Calculated properties

We ran harmonic transition-state theory on r2SCAN+rVV10//rev-vdW-DF2 on the reaction Mo(CH2CHCH2)Cp(CO)2* + H* → MoCp(CO)2* + CH3CHCH2* on Mo(110) precovered with 11.4 H per nm² (1.75 nm² cell) (remark: the same calculation in rev-vdW-DF2 missed its lab check on clean surfaces' barriers; an adsorbed state may be short-lived; the path may rise further; only an estimate, as no saddle converged; may be too fast, as any rise to the separated fragments isn't counted) and found that its log10 of the forward rate constant in s⁻¹ at 200 °C, per site at unit coverages is -12.1, its log10 of the forward rate constant in s⁻¹ at 300 °C, per site at unit coverages is -7.4 and its log10 of the forward rate constant in s⁻¹ at 400 °C, per site at unit coverages is -4.1.

When an O atom (bonded to 2 Ga and 1 Zn at 1.85 to 2.00 Å) in InGaZnO4 in the amorphous state (no defects, quench #6) is calculated with LAK on r2SCAN geometries (remark: such values missed their lab check; a learned potential made the glass), the oxygen-17 quadrupolar coupling C_Q is 4.49 MHz.

We ran DFT (PBEsol) on the band of the up-and-down vibration of H bonded to three Ru (one mode per cell) at the reacting site before the step F* + H* → HF (earlier: HF dissociates at a bond to H) on bare Ru(0001) (1.0 nm² cell) (remark: not checked against measurements) and found that its IR band intensity per simulation cell (electric field along the surface normal) is 0.1 km/mol.

We ran transition-state theory on ωB97M-V//r2SCAN+rVV10 on the reaction O-[C5H13O2Si]* + Ru(EtCp)2 → O-Ru(EtCp)* + [C5H13O2Si]EtCp (Ru(EtCp)2 = bis(ethylcyclopentadienyl)ruthenium) at a full inhibitor layer of trimethoxy(propyl)silane (bound by Si(nPr)(OMe)3 + H* → SiC5H13O2* + CH4O; 2.8 per nm²) on amorphous SiO2 surface with an OH density of 4.1 nm⁻² (surface cell area 1.45 nm², p = 10 Pa) (remark: not checked against measurements; from a constrained structure, not a true saddle; one patch of a glass that a learned potential made; the slab has a lower form; with estimated vibrations) and found that its Arrhenius Ea of the reaction from the adsorbed state at 250 °C is 5.75 eV, its log10 of the first-order rate constant for reaction of the adsorbed species, in s⁻¹, at 250 °C is -44.3 and its log10 of the probability of reaction per gas-surface collision at 250 °C is -56.6.

When Ti on Hf's site next to interstitial O in monoclinic HfO2 in P21/c (charge 0, on the O site with 3 Hf at 2.04 to 2.14 Å) is calculated with DFT (r2SCAN), the O Bader charge (one atom, 1.2 Å from the defect center) is -0.68 e, the O Bader charge (one atom, 1.4 Å from the defect center) is -0.70 e, the O Bader charge (one atom, 1.9 Å from the defect center) is -1.31 e, the O Bader charge (one atom, 2.1 Å from the defect center) is -1.24 e, the O Bader charge (one atom, 2.2 Å from the defect center) is -1.32 e and the Hf Bader charge (one atom, 2.5 Å from the defect center) is 2.66 e.

We ran RPBE-D3//r2SCAN+rVV10 on acetic acid adsorbed on Si(100)-(2×1), with one NH2 and one H on each dimer, and every NH2 on the same side of the row (coverage 0.85 per nm², reacted: 1 of its O on 1 Si, 1 of its C on 1 Si, inserted into a surface bond, and in the surface 1 Si-Si bond opened) (remark: not checked against measurements; other products may be lower) and found that its ΔE_ads, reactive, from the gas phase (exothermic < 0) is -0.49 eV.

We ran r2SCAN on r2SCAN+rVV10 geometries on a surface Al atom (bonded to 3 O and F, and to Cl of the adsorbate; 1.4 Å below the adsorbate-free surface's top heavy atom) beside intact adsorbed BCl3 on amorphous Al2O3 with 7.2 F per nm² (coverage 0.90 per nm²) (remark: one small patch, and a learned potential made the glass; the surface is metastable, as it has a lower form; partly dissociated, with a bond stretched by over 18%; at best metastable, as a reacted form is lower; a bond of the surface opens) and found that its Bader charge on Al in the ground state is 2.50 e and its Q_Bader of Al (final state, incl. core-hole charge) is 2.90 e.